Task: estimate the DFT (r2SCAN) result for Ag₂GeO₃ in Cmc2₁.
Answer: hole mass (along a) 1.3 m_e, hole mass (along c) 4.5 m_e and hole mass (along b) 5.0 m_e

Task: estimate the r²SCAN+rVV10 result for SbI3Cl8 in P-1.
Answer: hole mass (at 13° from [1−10]) 1.7 m_e, hole mass (at 21° from [111]) 4.7 m_e and hole mass (at 15° from [11−1]) 10 m_e

Task: estimate the r²SCAN+rVV10 result for RbTlS₅ in Cm.
Answer: hole mass (at 12° from the normal to the bc plane) 1.2 m_e, hole mass (along b) 1.3 m_e and hole mass (at 12° from c) 3.6 m_e

Q: What does DFT (r2SCAN) give for Pa₂NpO₇ in R3̄m?
A: The hole mass (in the ab plane) is 7.5 m_e.